Calculated properties

Calculations on Al<sub>2</sub>BiSe<sub>4</sub> (space group P4/nnc) with r2SCAN+rVV10 yield a rigidity modulus of 21 GPa and a Young's modulus of elasticity of 50 GPa.
Calculations on CrB-type calcium monosilicide (space group Cmcm) with r2SCAN yield a rigidity modulus of 42 GPa and a Young's modulus of elasticity of 101 GPa.
Calculations on Cu<sub>3</sub>Ba<sub>4</sub>O<sub>6</sub>Se (space group Im-3m) with r2SCAN+U yield a rigidity modulus of 50 GPa and a Young's modulus of elasticity of 129 GPa.
With r2SCAN, we obtain for NiB<sub>4</sub> (space group R-3m) a rigidity modulus of 172 GPa and a Young's modulus of elasticity of 422 GPa.
Calculations on Zr<sub>2</sub>O<sub>5</sub>H<sub>2</sub> (space group P2<sub>1</sub>/c) with r2SCAN yield a rigidity modulus of 65 GPa and a Young's modulus of elasticity of 162 GPa.
Calculations on InPtTh (space group P-62m) with r2SCAN yield a rigidity modulus of 48 GPa and a Young's modulus of elasticity of 127 GPa.
Calculations on Mg<sub>15</sub>Te<sub>4</sub>Se<sub>11</sub> (space group P3m1) with r2SCAN yield a rigidity modulus of 16 GPa and a Young's modulus of elasticity of 44 GPa.
With r2SCAN, we obtain for MgHf3N (space group Cmcm) a rigidity modulus of 78 GPa and a Young's modulus of elasticity of 193 GPa.
Calculations on AlAgTa (space group P2/m) with r2SCAN yield a rigidity modulus of 37 GPa and a Young's modulus of elasticity of 103 GPa.
With r2SCAN, we obtain for AlCd<sub>2</sub>Pt<sub>5</sub>Si<sub>7</sub> (space group R3m) a rigidity modulus of 30 GPa and a Young's modulus of elasticity of 83 GPa.
Calculations on Ir<sub>2</sub>Ba<sub>3</sub>O<sub>9</sub> (space group P-3m1) with r2SCAN yield a rigidity modulus of 44 GPa and a Young's modulus of elasticity of 112 GPa.
Calculations on SnBa<sub>2</sub>GeO<sub>6</sub> (space group Fm-3m) with r2SCAN yield a rigidity modulus of 110 GPa and a Young's modulus of elasticity of 271 GPa.
Calculations on zirconium diphosphide (space group Pnma) with r2SCAN yield a rigidity modulus of 85 GPa and a Young's modulus of elasticity of 209 GPa.
Calculations on RuCa<sub>3</sub>O (space group Pm-3m) with r2SCAN yield a rigidity modulus of 42 GPa and a Young's modulus of elasticity of 101 GPa.
Calculations on WTiHf<sub>2</sub>C<sub>4</sub> (space group P2/m) with r2SCAN yield a rigidity modulus of 212 GPa and a Young's modulus of elasticity of 510 GPa.
With r2SCAN, we obtain for La<sub>2</sub>Sr<sub>29</sub>O<sub>32</sub> (space group I4/mmm) a rigidity modulus of 56 GPa and a Young's modulus of elasticity of 140 GPa.
With PBEsol, we obtain for CuSb (space group P63/mmc) a rigidity modulus of 29 GPa and a Young's modulus of elasticity of 80 GPa.
With r2SCAN+rVV10, we obtain for SrLiAs (space group P-6m2) a rigidity modulus of 31 GPa and a Young's modulus of elasticity of 74 GPa.
Calculations on Cu<sub>3</sub>V<sub>3</sub>Li (space group Cmmm) with r2SCAN yield a rigidity modulus of 55 GPa and a Young's modulus of elasticity of 143 GPa.
Calculations on ZnScZr2N2 (space group P63/mmc) with r2SCAN yield a rigidity modulus of 97 GPa and a Young's modulus of elasticity of 240 GPa.
Calculations on HgCu<sub>7</sub>TeI<sub>7</sub> (space group R3m) with r2SCAN yield a rigidity modulus of 14 GPa and a Young's modulus of elasticity of 37 GPa.
Calculations on Nb<sub>3</sub>VO<sub>22</sub>S<sub>4</sub> (space group P1) with r2SCAN+rVV10 yield a rigidity modulus of 32 GPa and a Young's modulus of elasticity of 76 GPa.
Calculations on Al<sub>9</sub>Co<sub>2</sub>Ac (space group P6/mmm) with r2SCAN yield a rigidity modulus of 63 GPa and a Young's modulus of elasticity of 155 GPa.
Calculations on Be<sub>3</sub>ZnCdS<sub>5</sub> (space group P1) with r2SCAN+rVV10 yield a rigidity modulus of 45 GPa and a Young's modulus of elasticity of 115 GPa.
With r2SCAN, we obtain for WTl<sub>4</sub>O<sub>5</sub> (space group I4) a rigidity modulus of 20 GPa and a Young's modulus of elasticity of 51 GPa.
Calculations on CdMgGeTe<sub>4</sub> (space group I-4) with r2SCAN+rVV10 yield a rigidity modulus of 15 GPa and a Young's modulus of elasticity of 39 GPa.
With r2SCAN, we obtain for Re<sub>2</sub>NiO<sub>6</sub> (space group P4<sub>2</sub>/mnm) a rigidity modulus of 116 GPa and a Young's modulus of elasticity of 303 GPa.
With PBEsol, we obtain for Ni<sub>3</sub>Zr<sub>4</sub>Ge (space group Pm) a rigidity modulus of 43 GPa and a Young's modulus of elasticity of 118 GPa.
With r2SCAN, we obtain for Ta7Ru16Al9 (space group P4/mmm) a rigidity modulus of 138 GPa and a Young's modulus of elasticity of 351 GPa.
Calculations on V<sub>6</sub>NaO<sub>15</sub> (space group P-1) with r2SCAN yield a rigidity modulus of 45 GPa and a Young's modulus of elasticity of 115 GPa.
Calculations on Hf3Hg2N2 (space group R-3m) with r2SCAN yield a rigidity modulus of 63 GPa and a Young's modulus of elasticity of 166 GPa.
With r2SCAN, we obtain for Ru<sub>2</sub>LaSi<sub>2</sub> (space group I4/mmm) a rigidity modulus of 80 GPa and a Young's modulus of elasticity of 197 GPa.